Calculated properties

Si(001)/CoSi(001) heterointerface with As atoms occupying Si sites, 0.67×10¹⁴ per cm² / DFT-r2SCAN (remark: a nearly equal site gives another shift; the contact is strongly strained; the reference site may not be converged; an idealized interface; this method failed its lab check) / E(impurity at interface) − E(impurity in bulk Si) -0.74 eV / energy of segregation to the interface from within CoSi -2.03 eV
indium replacing silicon at the interface between Er₃Si₅(0001) and Si(111), 1.3×10¹⁴ per cm² / DFT-HSE06 (remark: the reference site may not be converged; an idealized interface; the same calculation in r2SCAN failed its lab check) / E(impurity at interface) − E(impurity in bulk Si) -1.17 eV / energy of segregation to the interface from within Er₃Si₅ 0.08 eV / energy to move the dopant from the silicon interior to the Er₃Si₅ interior -1.24 eV
Na as an interstitial at the interface of SiO2 on Si(110), abrupt model, 0.8×10¹⁴ per cm² / DFT-r2SCAN (remark: an idealized interface; this method failed its lab check) / E(impurity at interface) − E(impurity in bulk Si) -2.82 eV
H in an interstitial site at the interface between PtSi(110) and the Si(111) substrate, 0.65×10¹⁴ per cm² / DFT-r2SCAN (remark: another sort of site lies lower; an idealized interface; this method failed its lab check) / E(impurity at interface) − E(impurity in bulk Si) -1.59 eV / energy of segregation to the interface from within PtSi -1.35 eV / ΔSBH for electrons (doped − undoped) 0.08 eV
N in place of Ge or Si at the interface of NiSi0.5Ge0.5(10-1) on Si0.5Ge0.5(111), 0.94×10¹⁴ per cm² / DFT-r2SCAN (remark: another sort of site lies lower; a nearly equal site gives another shift; an idealized interface; this method failed its lab check) / energy of segregation to the interface from within Si₀.₅Ge₀.₅ -1.77 eV / energy of segregation to the interface from within NiSi₀.₅Ge₀.₅ -2.67 eV / ΔSBH for electrons (doped − undoped) -0.03 eV
Ge in place of Ga at the interface of ErAs(001) on GaAs(001), ending in As, 1.56×10¹⁴ per cm² / DFT-HSE06 (remark: the reference site may not be converged; a lone dopant may differ; an idealized interface; the same calculation in r2SCAN failed its lab check on Si and Ge) / energy of segregation to the interface from within GaAs -1.09 eV
nitrogen replacing silicon at the interface between NiSi(010) and Si(001), 1.69×10¹⁴ per cm² / DFT-r2SCAN (remark: another sort of site lies lower; a nearly equal site gives another shift; a lone dopant may differ; an idealized interface; this method failed its lab check) / E(impurity at interface) − E(impurity in bulk Si) -1.93 eV / energy of segregation to the interface from within NiSi -3.27 eV / energy to move the dopant from the silicon interior to the NiSi interior 1.34 eV / ΔSBH for electrons (doped − undoped) 0.11 eV
magnesium occupying Ge or Si lattice sites at the interface of Si₀.₅Ge₀.₅ on (111)-oriented silicon, 1.95×10¹⁴ per cm² / DFT-HSE06 (remark: the alloy is an ordered stand-in) / E(impurity at interface) − E(impurity in bulk Si) -0.52 eV / energy of segregation to the interface from within Si₀.₅Ge₀.₅ 0.05 eV / energy to move the dopant from the silicon interior to the Si₀.₅Ge₀.₅ interior -0.57 eV
Sc in place of Ni at the interface of NiGe(010) on Ge(001), 1.55×10¹⁴ per cm² / DFT-r2SCAN (remark: another sort of site lies lower; a lone dopant may differ; an idealized interface; this method failed its lab check) / energy of segregation to the interface from within NiGe -1.33 eV
beryllium occupying Ge or Si lattice sites at the interface of Si₀.₇₅Ge₀.₂₅ on (001)-oriented silicon, 0.84×10¹⁴ per cm² / DFT-r2SCAN (remark: the alloy is an ordered stand-in) / E(impurity at interface) − E(impurity in bulk Si) -0.29 eV / energy of segregation to the interface from within Si₀.₇₅Ge₀.₂₅ 0.06 eV
Na_i at the SiO₂/Si₀.₅Ge₀.₅(001) heterointerface, 1.62×10¹⁴ per cm² / DFT-HSE06 (remark: a nearly equal site gives another shift; a lone dopant may differ; an idealized interface; this method failed its lab check) / energy of segregation to the interface from within Si₀.₅Ge₀.₅ -1.88 eV
B in place of Ga or In at the interface of In0.25Ga0.75As on GaAs(001), 0.78×10¹⁴ per cm² / DFT-r2SCAN / energy of segregation to the interface from within GaAs -0.07 eV / energy of segregation to the interface from within In₀.₂₅Ga₀.₇₅As 0.12 eV / band offset shift (In₀.₂₅Ga₀.₇₅As − GaAs) 0.00 eV
zinc occupying Ge or Si lattice sites at the interface of Si₀.₅Ge₀.₅ on (001)-oriented silicon, 1.69×10¹⁴ per cm² / DFT-r2SCAN (remark: the alloy is an ordered stand-in) / E(impurity at interface) − E(impurity in bulk Si) -0.43 eV / energy of segregation to the interface from within Si₀.₅Ge₀.₅ 0.07 eV / energy to move the dopant from the silicon interior to the Si₀.₅Ge₀.₅ interior -0.50 eV
substitutional Al on the Si site at the C54-TiSi₂(311)/Si(111) interface, 1.3×10¹⁴ per cm² / DFT-HSE06 (remark: the contact is strongly strained; the reference site may not be converged; an idealized interface; the same calculation in r2SCAN failed its lab check) / E(impurity at interface) − E(impurity in bulk Si) -1.55 eV / E_interface − E_bulk(C54-TiSi₂) of the dopant -0.55 eV / partition energy E_part, TiSi₂ (C54) vs. silicon, positive if the dopant prefers Si -1.00 eV
Sb substituting for Ge or Si at the SiO₂/Si₀.₅Ge₀.₅(001) interface, 0.81×10¹⁴ per cm² / DFT-r2SCAN (remark: a nearly equal site gives another shift; an idealized interface; this method failed its lab check) / energy of segregation to the interface from within Si₀.₅Ge₀.₅ 0.11 eV
N-doped CoSi₂/Si(001) interface with a half-filled Co plane (N on Si site), 1.69×10¹⁴ per cm² / DFT-HSE06 (remark: another sort of site lies lower; the contact is strongly strained; a lone dopant may differ; an idealized interface; the same calculation in r2SCAN failed its lab check) / E(impurity at interface) − E(impurity in bulk Si) -1.09 eV / energy of segregation to the interface from within CoSi₂ -3.12 eV / energy to move the dopant from the silicon interior to the CoSi₂ interior 2.03 eV
Si(001)/PtSi(001) heterointerface with As atoms occupying Si sites, 0.84×10¹⁴ per cm² / DFT-HSE06 (remark: a nearly equal site gives another shift; the reference site may not be converged; an idealized interface; the same calculation in r2SCAN failed its lab check) / E(impurity at interface) − E(impurity in bulk Si) -0.93 eV / energy of segregation to the interface from within PtSi -1.89 eV / energy to move the dopant from the silicon interior to the PtSi interior 0.96 eV
C in place of Ge or Si at the interface of Si0.75Ge0.25 on Si(001), 0.42×10¹⁴ per cm² / DFT-r2SCAN (remark: the alloy is an ordered stand-in) / E(impurity at interface) − E(impurity in bulk Si) -0.03 eV / energy of segregation to the interface from within Si₀.₇₅Ge₀.₂₅ -0.07 eV / change in ΔEv and ΔEc (Si₀.₇₅Ge₀.₂₅ − Si) 0.00 eV
Na in an interfacial interstitial site of the Si₀.₇₅Ge₀.₂₅/Si(110) heterostructure, 1.19×10¹⁴ per cm² / DFT-HSE06 (remark: the alloy is an ordered stand-in) / E(impurity at interface) − E(impurity in bulk Si) -0.15 eV / energy of segregation to the interface from within Si₀.₇₅Ge₀.₂₅ 0.01 eV / energy to move the dopant from the silicon interior to the Si₀.₇₅Ge₀.₂₅ interior -0.16 eV
Ir in place of Ni at the interface of NiSi(001) on Si(001), 1.12×10¹⁴ per cm² / DFT-r2SCAN (remark: the contact is strongly strained; an idealized interface; this method failed its lab check) / energy of segregation to the interface from within NiSi -0.09 eV
potassium in an interstitial site at the interface between SiO₂ and Si(001), rough-interface model, 1.69×10¹⁴ per cm² / DFT-HSE06 (remark: a nearly equal site gives another shift; a lone dopant may differ; an idealized interface; this method failed its lab check) / E(impurity at interface) − E(impurity in bulk Si) -4.59 eV
F_i at the Al₀.₂₅Ga₀.₇₅N/GaN(0001) heterointerface, 0.95×10¹⁴ per cm² / DFT-r2SCAN / energy of segregation to the interface from within GaN -0.15 eV / energy of segregation to the interface from within Al₀.₂₅Ga₀.₇₅N -0.09 eV
Ge/Si(001) heterojunction with Mg on an interfacial Ge or Si site, 0.84×10¹⁴ per cm² / DFT-r2SCAN / E(impurity at interface) − E(impurity in bulk Si) -1.05 eV / E(impurity at interface) − E(impurity in bulk Ge) 0.13 eV
Ge/Si(111) heterojunction with Zn on an interfacial Ge or Si site, 1.95×10¹⁴ per cm² / DFT-HSE06 / E(impurity at interface) − E(impurity in bulk Si) -0.91 eV / E(impurity at interface) − E(impurity in bulk Ge) 0.10 eV / E(impurity in Ge) − E(impurity in Si) -1.00 eV
tin replacing silicon at the interface between Ti₅Si₃(0001) and Si(111), 1.95×10¹⁴ per cm² / DFT-r2SCAN (remark: another sort of site lies lower; the contact is strongly strained; a lone dopant may differ; an idealized interface; this method failed its lab check) / E(impurity at interface) − E(impurity in bulk Si) -0.73 eV / energy of segregation to the interface from within Ti₅Si₃ -1.02 eV / energy to move the dopant from the silicon interior to the Ti₅Si₃ interior 0.30 eV
Tl in place of Ge or Si at the interface of Si0.75Ge0.25 on Si(001), 1.69×10¹⁴ per cm² / DFT-HSE06 (remark: the alloy is an ordered stand-in) / E(impurity at interface) − E(impurity in bulk Si) -0.18 eV / energy of segregation to the interface from within Si₀.₇₅Ge₀.₂₅ 0.04 eV / energy to move the dopant from the silicon interior to the Si₀.₇₅Ge₀.₂₅ interior -0.22 eV
boron replacing silicon at the interface between PtSi(110) and Si(111), 1.3×10¹⁴ per cm² / DFT-HSE06 (remark: an idealized interface; the same calculation in r2SCAN failed its lab check) / E(impurity at interface) − E(impurity in bulk Si) -0.99 eV / energy of segregation to the interface from within PtSi -1.19 eV / energy to move the dopant from the silicon interior to the PtSi interior 0.20 eV / ΔSBH for electrons (doped − undoped) 0.43 eV
P substituting for Si at the Al(001)/Si(001) interface, 1.69×10¹⁴ per cm² / DFT-HSE06 (remark: the contact is strongly strained; the reference site may not be converged; a lone dopant may differ; an idealized interface; the same calculation in r2SCAN failed its lab check) / E(impurity at interface) − E(impurity in bulk Si) -1.57 eV
H as an interstitial at the interface of MoSi2(001) on Si(110), 1.59×10¹⁴ per cm² / DFT-r2SCAN (remark: the contact is strongly strained; an idealized interface; this method failed its lab check) / E(impurity at interface) − E(impurity in bulk Si) -1.58 eV / energy of segregation to the interface from within MoSi₂ -0.95 eV / energy to move the dopant from the silicon interior to the MoSi₂ interior -0.64 eV
Si(001)/NiSi(001) heterointerface with P atoms occupying Si sites, 1.12×10¹⁴ per cm² / DFT-r2SCAN (remark: the contact is strongly strained; the reference site may not be converged; an idealized interface; this method failed its lab check) / E(impurity at interface) − E(impurity in bulk Si) -0.90 eV / energy of segregation to the interface from within NiSi -0.89 eV / energy to move the dopant from the silicon interior to the NiSi interior -0.01 eV
Al in place of Ge at the interface of GaAs on Ge(001), 1.55×10¹⁴ per cm² / DFT-r2SCAN / E(impurity at interface) − E(impurity in bulk Ge) -0.70 eV
interstitial lithium at an abrupt SiO₂/Si(001) interface, 1.69×10¹⁴ per cm² / DFT-r2SCAN (remark: a lone dopant may differ; an idealized interface; this method failed its lab check) / E(impurity at interface) − E(impurity in bulk Si) -0.90 eV